First-principles data

crystal	space group	theory	direct absorption onset at α = 1 μm⁻¹ [eV]	theoretical blueshift of the absorption onset from the bandgap [eV]	direct absorption onset at α = 10 μm⁻¹ [eV]	absorption coefficient at 589 nm from direct transitions [per μm]	maximum theoretical PV efficiency for a 0.5-micrometer-thick absorber (direct absorption only) [%]
CsH2PO4 (caesium dihydrogen phosphate)	P21/m, #11	r2SCAN shifted to the HSE06 gap	8.47	1.38	9.04	0.00	0.0